Computed values

DFT (r2SCAN) run on SrLaY2Co (P4/mmm) finished: cobalt 3d occupation number per atom = 7.9, Co 3d-band center vs. E_F (occupied states) = -1.94 eV
DFT (r2SCAN) run on LaIr2SnGe (P4/nmm) finished: germanium 4p occupation number per atom = 2.7, Ge 4p-band center vs. E_F (occupied states) = -3.55 eV
DFT (r2SCAN) run on LiFePt6 (Fm-3m) finished: iron 3d occupation number per atom = 6.4, Fe 3d-band center vs. E_F (occupied states) = -4.07 eV, platinum 5d occupation number per atom = 9.0, Pt 5d-band center vs. E_F (occupied states) = -3.52 eV
r²SCAN+rVV10 run on Rb2AuVSe4 (Fddd) finished: selenium 4p occupation number per atom = 4.7, selenium 4p band centre (filled states only, valence band top at zero) = -2.40 eV
DFT (r2SCAN) run on Pd2AgZn2 (P4/mbm) finished: palladium 4d occupation number per atom = 9.6, Pd 4d-band center vs. E_F (occupied states) = -3.06 eV, silver 4d occupation number per atom = 9.9, Ag 4d-band center vs. E_F (occupied states) = -4.61 eV, zinc 3d occupation number per atom = 10, Zn 3d-band center vs. E_F (occupied states) = -7.38 eV
DFT (r2SCAN) run on Cr4InAlC2 (P-6m2) finished: chromium 3d occupation number per atom = 5.0, Cr 3d-band center vs. E_F (occupied states) = -2.60 eV, indium 5s occupation number per atom = 1.1, In 5s-band center vs. E_F (occupied states) = -6.14 eV, indium 5p occupation number per atom = 2.3, In 5p-band center vs. E_F (occupied states) = -3.79 eV
r²SCAN+rVV10 run on KInSiSe2S (C2/m) finished: potassium 3p occupation number per atom = 6.0, potassium 3p band centre (filled states only, valence band top at zero) = -14.17 eV, indium 5s occupation number per atom = 1.8, indium 5s band centre (filled states only, valence band top at zero) = -3.07 eV, indium 5p occupation number per atom = 1.1, silicon 3p occupation number per atom = 2.2
r²SCAN+U run on RaLa3Ni2O8 (Amm2) finished: oxygen 2p occupation number per atom = 5.0, oxygen 2p band centre (filled states only, valence band top at zero) = -2.40 eV